First-principles data

Task: estimate the PBEsol + Landauer transport result for W at the (11-21)[1-100] symmetric tilt grain boundary in hcp Ru (substituting for Ru, 2.39 solute atoms per nm²) (remark: the same calculation in r2SCAN missed its lab check on pure metals' clean boundaries; may not be converged).
Answer: specific resistance added to the clean boundary's 0.053 fΩ m², specific resistance 0.451 fΩ m², mean electron reflection probability 41.3 % and Landauer conductance per area 0.9159 ×10¹⁵ S/m²

Q: What does LAK + Landauer transport give for aluminum on the Ru sublattice at the Σ3 (112)[1-10] symmetric tilt grain boundary in RuAl with the CsCl structure (1.15 solute atoms per nm²) (remark: the same calculation in r2SCAN missed its lab check on pure metals' clean boundaries; may not be converged)?
A: The specific resistance added to the clean boundary's is 0.227 fΩ m², the specific resistance is 0.924 fΩ m², the mean electron reflection probability is 55.7 % and the Landauer conductance per area is 0.6034 ×10¹⁵ S/m².

Task: estimate the PBEsol + Landauer transport result for Cl at the Σ3 (112)[1-10] symmetric tilt grain boundary in fcc Rh (substituting for Rh, 5.65 solute atoms per nm²) (remark: the same calculation in r2SCAN missed its lab check on pure metals' clean boundaries; may not be converged).
Answer: specific resistance added to the clean boundary's 0.207 fΩ m², specific resistance 0.593 fΩ m², mean electron reflection probability 57.7 % and Landauer conductance per area 0.9725 ×10¹⁵ S/m²

Q: What does LAK + Landauer transport give for Al at the Σ3(112)[1-10] symmetric tilt GB in fcc Ir (substituting for Ir, 5.52 solute atoms per nm²) (remark: the same calculation in r2SCAN missed its lab check on pure metals' clean boundaries; may not be converged)?
A: The specific resistance added to the clean boundary's is 0.206 fΩ m², the specific resistance is 0.809 fΩ m², the mean electron reflection probability is 61.4 % and the Landauer conductance per area is 0.7591 ×10¹⁵ S/m².